Simulation summary

formula & space group & functional & remark & result \\
\hline
monoclinic TaO(PO$_{4}$) & #9 & r2SCAN & signs depend on the cell's orientation & piezoelectric modulus d$_{31}$ 5.6 pC/N; piezoelectric modulus d$_{32}$ -25.4 pC/N; piezoelectric modulus d$_{33}$ 33.3 pC/N; piezoelectric modulus d$_{35}$ 52.9 pC/N \\
rhombohedral TiP$_{2}$S$_{6}$ & #146 & r²SCAN+rVV10 and r²SCAN & signs depend on the cell's orientation & piezoelectric modulus d$_{11}$ -0.2 pC/N; piezoelectric modulus d$_{14}$ 6.2 pC/N; piezoelectric modulus d$_{15}$ 5.8 pC/N; piezoelectric modulus d$_{22}$ 0.1 pC/N; piezoelectric modulus d$_{31}$ -0.1 pC/N; piezoelectric modulus d$_{33}$ 0.5 pC/N \\
CaMg2SbAs & P3m1 & r²SCAN+rVV10 and r²SCAN & signs depend on the cell's orientation & piezoelectric modulus d$_{15}$ -1.6 pC/N; piezoelectric modulus d$_{22}$ 0.8 pC/N; piezoelectric modulus d$_{31}$ -0.2 pC/N; piezoelectric modulus d$_{33}$ -0.1 pC/N \\
Cu2Al2TeS3 & C2 & r2SCAN & signs depend on the cell's orientation & piezoelectric modulus d$_{34}$ -2.2 pC/N; piezoelectric modulus d$_{36}$ -0.7 pC/N \\
triclinic CaLaMnSnO$_{6}$ & #1 & r²SCAN+U and HSE06 & signs depend on the cell's orientation & piezoelectric modulus d$_{11}$ -1.1 pC/N; piezoelectric modulus d$_{12}$ 1.5 pC/N; piezoelectric modulus d$_{13}$ 0.5 pC/N; piezoelectric modulus d$_{14}$ -0.2 pC/N; piezoelectric modulus d$_{15}$ -1.4 pC/N; piezoelectric modulus d$_{16}$ 0.1 pC/N \\
monoclinic CrSO$_{4}$·3H$_{2}$O & #9 & r²SCAN+U and HSE06 & signs depend on the cell's orientation & piezoelectric modulus d$_{31}$ 2.7 pC/N; piezoelectric modulus d$_{32}$ 2.3 pC/N; piezoelectric modulus d$_{33}$ -7.9 pC/N; piezoelectric modulus d$_{35}$ -8.2 pC/N \\
rhombohedral CaSc$_{2}$TiO$_{6}$ & #146 & r2SCAN & signs depend on the cell's orientation & piezoelectric modulus d$_{11}$ -3.4 pC/N; piezoelectric modulus d$_{14}$ 2.6 pC/N; piezoelectric modulus d$_{15}$ -4.1 pC/N; piezoelectric modulus d$_{22}$ -0.6 pC/N; piezoelectric modulus d$_{31}$ -1.0 pC/N; piezoelectric modulus d$_{33}$ 0.3 pC/N \\
monoclinic Ag$_{2}$In$_{2}$SeS$_{3}$ & #5 & r²SCAN+rVV10 and r²SCAN & signs depend on the cell's orientation & piezoelectric modulus d$_{34}$ 17.6 pC/N; piezoelectric modulus d$_{36}$ 13.0 pC/N \\
tetragonal La$_{2}$SeSF$_{2}$ & #99 & r2SCAN & signs depend on the cell's orientation & piezoelectric modulus d$_{15}$ 5.9 pC/N; piezoelectric modulus d$_{31}$ 3.1 pC/N; piezoelectric modulus d$_{33}$ -7.6 pC/N \\
monoclinic Sn$_{4}$TeS$_{3}$ & #6 & r²SCAN+rVV10 and r²SCAN & signs depend on the cell's orientation & piezoelectric modulus d$_{11}$ 17.9 pC/N; piezoelectric modulus d$_{12}$ -2.4 pC/N; piezoelectric modulus d$_{13}$ -10.2 pC/N; piezoelectric modulus d$_{15}$ 5.8 pC/N; piezoelectric modulus d$_{24}$ -2.6 pC/N; piezoelectric modulus d$_{26}$ 7.8 pC/N \\
triclinic CuAl$_{3}$Se$_{5}$ & #1 & r2SCAN & signs depend on the cell's orientation & piezoelectric modulus d$_{11}$ -1.0 pC/N; piezoelectric modulus d$_{12}$ 0.5 pC/N; piezoelectric modulus d$_{13}$ 0.5 pC/N; piezoelectric modulus d$_{14}$ -2.1 pC/N; piezoelectric modulus d$_{15}$ -0.2 pC/N; piezoelectric modulus d$_{16}$ 0.4 pC/N \\
Zn3BeS4 & P-43m & r2SCAN & signs depend on the cell's orientation & piezoelectric modulus d$_{14}$ 1.0 pC/N \\
monoclinic Ga$_{2}$SeS$_{2}$ & #9 & r2SCAN & signs depend on the cell's orientation & piezoelectric modulus d$_{11}$ 3.4 pC/N; piezoelectric modulus d$_{12}$ 1.6 pC/N; piezoelectric modulus d$_{13}$ -1.7 pC/N; piezoelectric modulus d$_{15}$ 3.3 pC/N; piezoelectric modulus d$_{24}$ 5.2 pC/N; piezoelectric modulus d$_{26}$ 2.1 pC/N \\
Ti2V2O7 & P1 & r²SCAN+U and HSE06 & signs depend on the cell's orientation & piezoelectric modulus d$_{11}$ 1.0 pC/N; piezoelectric modulus d$_{12}$ -0.4 pC/N; piezoelectric modulus d$_{13}$ 0.4 pC/N; piezoelectric modulus d$_{14}$ 3.1 pC/N; piezoelectric modulus d$_{15}$ -2.8 pC/N; piezoelectric modulus d$_{16}$ -0.3 pC/N \\
GaZrMoO6 & P42nm & r²SCAN+U and HSE06 & signs depend on the cell's orientation & piezoelectric modulus d$_{15}$ -29.1 pC/N; piezoelectric modulus d$_{31}$ -1.1 pC/N; piezoelectric modulus d$_{33}$ 3.3 pC/N \\
chalcopyrite MgSnAs$_{2}$ & - & r²SCAN+rVV10 and r²SCAN & signs depend on the cell's orientation & piezoelectric modulus d$_{14}$ 2.4 pC/N; piezoelectric modulus d$_{36}$ 1.6 pC/N \\
Zn4P6N12Te & I-43m & r2SCAN & signs depend on the cell's orientation & piezoelectric modulus d$_{14}$ 1.3 pC/N \\
orthorhombic Sr$_{2}$YCu$_{2}$AlO$_{7}$ & #46 & r²SCAN and HSE06 & signs depend on the cell's orientation & piezoelectric modulus d$_{15}$ 3.3 pC/N; piezoelectric modulus d$_{24}$ 0.7 pC/N; piezoelectric modulus d$_{31}$ 2.7 pC/N; piezoelectric modulus d$_{32}$ -0.2 pC/N; piezoelectric modulus d$_{33}$ -2.8 pC/N \\
triclinic Mg$_{2}$MnTaO$_{6}$ & #1 & r²SCAN+U and HSE06 & signs depend on the cell's orientation & piezoelectric modulus d$_{21}$ -0.9 pC/N; piezoelectric modulus d$_{22}$ 0.6 pC/N; piezoelectric modulus d$_{23}$ 0.1 pC/N; piezoelectric modulus d$_{24}$ -7.4 pC/N; piezoelectric modulus d$_{25}$ -2.4 pC/N; piezoelectric modulus d$_{26}$ 0.9 pC/N \\
monoclinic Cu$_{2}$CdSiTeS$_{3}$ & #8 & r2SCAN & signs depend on the cell's orientation & piezoelectric modulus d$_{31}$ 0.3 pC/N; piezoelectric modulus d$_{32}$ -3.3 pC/N; piezoelectric modulus d$_{33}$ 3.5 pC/N; piezoelectric modulus d$_{35}$ -1.8 pC/N \\
rhombohedral CaY$_{2}$HfO$_{6}$ & #146 & r2SCAN & signs depend on the cell's orientation & piezoelectric modulus d$_{11}$ -0.9 pC/N; piezoelectric modulus d$_{14}$ 1.4 pC/N; piezoelectric modulus d$_{15}$ -2.7 pC/N; piezoelectric modulus d$_{22}$ -0.3 pC/N; piezoelectric modulus d$_{31}$ 0.1 pC/N; piezoelectric modulus d$_{33}$ -4.0 pC/N \\
orthorhombic Cd$_{3}$Zn$_{2}$TeSe$_{4}$ & #44 & r²SCAN+rVV10 and r²SCAN & signs depend on the cell's orientation & piezoelectric modulus d$_{15}$ 5.0 pC/N; piezoelectric modulus d$_{24}$ -5.4 pC/N; piezoelectric modulus d$_{31}$ 1.7 pC/N; piezoelectric modulus d$_{32}$ -2.0 pC/N; piezoelectric modulus d$_{33}$ 0.9 pC/N \\
melilite-type Sr$_{2}$ZnGe$_{2}$OS$_{6}$ & - & r2SCAN & signs depend on the cell's orientation & piezoelectric modulus d$_{14}$ -7.6 pC/N; piezoelectric modulus d$_{36}$ -4.2 pC/N \\
chalcopyrite BeSiN$_{2}$ & #122 & r2SCAN & signs depend on the cell's orientation & piezoelectric modulus d$_{14}$ -0.4 pC/N; piezoelectric modulus d$_{36}$ -0.3 pC/N \\
BeGeN2 & Pna21 & r2SCAN & signs depend on the cell's orientation & piezoelectric modulus d$_{15}$ -0.6 pC/N; piezoelectric modulus d$_{24}$ -0.3 pC/N; piezoelectric modulus d$_{31}$ -0.3 pC/N; piezoelectric modulus d$_{32}$ -0.5 pC/N; piezoelectric modulus d$_{33}$ 0.7 pC/N \\
Li2ZnSnSe4 & Pc & r2SCAN & signs depend on the cell's orientation & piezoelectric modulus d$_{11}$ -3.7 pC/N; piezoelectric modulus d$_{12}$ 1.5 pC/N; piezoelectric modulus d$_{13}$ 3.1 pC/N; piezoelectric modulus d$_{15}$ -1.0 pC/N; piezoelectric modulus d$_{24}$ 1.0 pC/N; piezoelectric modulus d$_{26}$ 7.7 pC/N \\
wurtzite BN & - & r2SCAN & signs depend on the cell's orientation & piezoelectric modulus d$_{15}$ 1.2 pC/N; piezoelectric modulus d$_{31}$ 0.5 pC/N; piezoelectric modulus d$_{33}$ -1.2 pC/N \\
tetragonal SrCaCu$_{2}$F$_{8}$ & #82 & r²SCAN and HSE06 & signs depend on the cell's orientation & piezoelectric modulus d$_{14}$ 0.3 pC/N; piezoelectric modulus d$_{15}$ 0.1 pC/N; piezoelectric modulus d$_{31}$ 5.8 pC/N; piezoelectric modulus d$_{36}$ -6.1 pC/N \\
chalcopyrite CdSnP$_{2}$ & #122 & r²SCAN+rVV10 and r²SCAN & signs depend on the cell's orientation & piezoelectric modulus d$_{14}$ 2.9 pC/N; piezoelectric modulus d$_{36}$ 1.2 pC/N \\
orthorhombic SrSi$_{6}$N$_{8}$ & #44 & r2SCAN & signs depend on the cell's orientation & piezoelectric modulus d$_{15}$ -4.6 pC/N; piezoelectric modulus d$_{24}$ 3.5 pC/N; piezoelectric modulus d$_{31}$ -4.0 pC/N; piezoelectric modulus d$_{32}$ 2.3 pC/N; piezoelectric modulus d$_{33}$ -2.7 pC/N \\
Sr3CaHf4O12 & Pm & r2SCAN & signs depend on the cell's orientation & piezoelectric modulus d$_{11}$ -1.5 pC/N; piezoelectric modulus d$_{12}$ 1.1 pC/N; piezoelectric modulus d$_{13}$ 0.4 pC/N; piezoelectric modulus d$_{15}$ 1.1 pC/N; piezoelectric modulus d$_{24}$ 1.4 pC/N; piezoelectric modulus d$_{26}$ -0.9 pC/N \\
orthorhombic LaBiAl$_{2}$O$_{6}$ & #44 & r2SCAN & signs depend on the cell's orientation & piezoelectric modulus d$_{15}$ 38.1 pC/N; piezoelectric modulus d$_{24}$ 5.7 pC/N; piezoelectric modulus d$_{31}$ 4.7 pC/N; piezoelectric modulus d$_{32}$ -1.5 pC/N; piezoelectric modulus d$_{33}$ 10.1 pC/N \\